Simulation summary

Hf6Zr2N (space group Fm-3m), (111) surface, 20.6 Å film; HSE06; theoretical Eg 0.0 eV
(100)-oriented AgCuZn2 surface (space group I-4m2), d_slab = 9.3 Å; LDA; workfunction 4.6 eV
(001)-oriented rutile vanadium(IV) oxide surface, d_slab = 7.0 Å; PBEsol; net magnetization 0.2 μ_B/atom
(110)-oriented Ti3Ni2 surface (space group P4/mmm), d_slab = 8.4 Å; HSEsol (remark: doubtful: it includes the strain energy of another functional's geometry); surface energy per unit area 1.7 J/m²
Hf4Ti2CN5 (space group P3m1), neutral nitrogen monovacancy (V_N) (site 1 of 5), supercell of 48 atoms; HSE06; average DOS within approximately ±0.4 eV of the Fermi level 0.263 states/eV per atom
YSc3GeBiTe2 (space group Pm); PBEsol; average DOS within approximately ±0.4 eV of the Fermi level 0.358 states/eV per atom; isotropic shear modulus μ (Hill approximation) 39.75 GPa; Young's modulus (Voigt–Reuss–Hill average) 99.79 GPa; maximum phonon frequency at Γ (simulation cell) 243.8 cm-1; alloy formation enthalpy from the P2/m parent compounds Sc4GeBiTe2 and Y4GeBiTe2 16.03 meV per atom; ν_VRH 0.255
TiV5Sb2 (space group P-4m2), neutral antisite titanium on the vanadium sublattice (Ti_V) (site 1 of 2), 32-atom cell, chemical potentials of the pure elements; r2SCAN+SOC (remark: doubtful: it includes the strain energy of another functional's geometry); formation energy -0.1 eV
Ca2Ta2Ni11Pd (space group I4/mmm); r²SCAN; heat of formation -0.1 eV/atom